When MgAg2Cd (Fm-3m) is calculated with DFT (PBEsol), the DOS near E$_F$ (about ±0.2 eV) is 0.261 states/eV per atom and the average Fermi velocity is 13.79 10⁵ m/s.